[r²SCAN] Li₂CuW₂O₈ (P1̄, no. 2), (101) surface plane, Li termination above O and O, from the bulk band edges: electron affinity = 4.77 eV
[HSE06] Hg(OH)F (P212121), (100) surface, ending in H over O, F and 2 Hg, from the bulk band edges: electron affinity = 4.83 eV